DFT results

MS0 gives TaMo3Se7Cl (space group Amm2) (close pair) a density of electronic states g(E) within roughly 0.4 eV on either side of the Fermi level of 0.395 states/eV per atom. r²SCAN+SOC gives the Ge_Bi defect in Sc₄C₂Bi (space group R-3m) (1 in 4) a density of electronic states g(E) within roughly 0.4 eV on either side of the Fermi level of 0.520 states/eV per atom. r2SCAN meta-GGA gives the neutral V_Si defect (site 5 of 9) in SnSi₃ (space group P3m1) (48-atom cell) a density of electronic states g(E) within roughly 0.4 eV on either side of the Fermi level of 0.120 states/eV per atom. optB88-vdW gives La₂WMoC₃ (space group Cm) a density of electronic states g(E) within roughly 0.4 eV on either side of the Fermi level of 0.496 states/eV per atom.